Calculated properties

We ran B2GP-PLYP-D3(BJ)//ωB97X-D3(BJ) on gaseous Zn(O2CH)2 (name: bis(formato)zinc) (remark: not checked against measurements) and found that its vertical ionization energy is 11.25 eV, its adiabatic ionization energy (the cation is rearranged) is 10.57 eV, its adiabatic electron affinity (the anion is rearranged) is 0.74 eV and its anion vertical detachment energy (the anion is rearranged) is 2.35 eV.
We ran B2GP-PLYP-D3(BJ)//ωB97X-D3(BJ) on gaseous LuF2 (name: lutetium difluoride) (remark: not checked against measurements) and found that its vertical ionization energy is 7.08 eV, its adiabatic ionization energy is 7.02 eV, its vertical electron affinity is 1.30 eV, its adiabatic electron affinity is 1.36 eV and its anion vertical detachment energy is 1.40 eV.
We ran ωB97M-V//ωB97X-D3(BJ) on gaseous SiF3(NHMe) (name: trifluoro(methylamino)silane) (remark: not checked against measurements) and found that its vertical ionization energy is 10.30 eV and its adiabatic ionization energy is 9.62 eV.
We ran r2SCAN-D4//ωB97X-D3(BJ) on gaseous MoCl4(NEt2) (name: tetrachloro(diethylamido)molybdenum) (remark: not checked against measurements) and found that its vertical ionization energy is 7.86 eV, its vertical electron affinity is 2.47 eV, its adiabatic electron affinity is 3.27 eV and its anion vertical detachment energy is 3.36 eV.
We ran CCSD(T)//ωB97X-D3(BJ) on gaseous Al2Cl6 (name: aluminium trichloride dimer) and found that its vertical ionization energy is 12.01 eV and its adiabatic ionization energy is 11.08 eV.
When gaseous CF2CFCF2 (name: pentafluoroallyl radical) is calculated with r2SCAN-D4//ωB97X-D3(BJ) (remark: not checked against measurements), the vertical ionization energy is 8.02 eV, the vertical electron affinity is -0.10 eV and the anion vertical detachment energy is 2.11 eV.
We ran CCSD(T)//ωB97X-D3(BJ) on gaseous Hf(NMe2)2 (name: bis(dimethylamido)hafnium) (remark: not checked against measurements) and found that its vertical ionization energy is 6.10 eV and its adiabatic ionization energy is 5.95 eV.
When gaseous LaH(vinyl)2 (name: hydridodivinyllanthanum) is calculated with CCSD(T)//ωB97X-D3(BJ) (remark: not checked against measurements), the vertical ionization energy is 8.34 eV, the adiabatic ionization energy (the cation is rearranged) is 5.06 eV, the vertical electron affinity is 0.47 eV, the adiabatic electron affinity is 0.60 eV and the anion vertical detachment energy is 0.68 eV.
When gaseous RhF5 (name: rhodium pentafluoride) is calculated with B2GP-PLYP-D3(BJ)//ωB97X-D3(BJ) (remark: not checked against measurements), the vertical ionization energy is 12.89 eV, the adiabatic ionization energy is 12.58 eV, the vertical electron affinity is 5.22 eV and the adiabatic electron affinity is 5.71 eV.
We ran PBE0-D3(BJ)//ωB97X-D3(BJ) on gaseous CHFCl (name: chlorofluoromethyl radical) (remark: not checked against measurements) and found that its vertical ionization energy is 9.34 eV, its vertical electron affinity is -0.08 eV and its anion vertical detachment energy is 2.15 eV.
We ran ωB97M-V//ωB97X-D3(BJ) on gaseous RuO(OH) (name: hydroxooxoruthenium) (remark: not checked against measurements; a ground state's spin is unsure) and found that its vertical ionization energy is 8.50 eV, its adiabatic ionization energy is 8.38 eV, its vertical electron affinity is 1.39 eV, its adiabatic electron affinity is 1.55 eV and its anion vertical detachment energy is 1.64 eV.
We ran B2GP-PLYP-D3(BJ)//ωB97X-D3(BJ) on gaseous ZrEtCl2 (name: dichloro(ethyl)zirconium) (remark: not checked against measurements) and found that its vertical ionization energy is 6.85 eV, its adiabatic ionization energy is 6.74 eV and its vertical electron affinity is 0.55 eV.